When the gas-phase reaction S(NEt2)2 → SH(NEt2) + EtN=CHMe is calculated with transition-state theory on ωB97M(2)//PBE0-D3(BJ) (remark: not checked against measurements), the log10[k∞(200 °C)/s⁻¹] is -11.1, the log10[k∞(300 °C)/s⁻¹] is -6.9 and the log10[k∞(400 °C)/s⁻¹] is -3.8.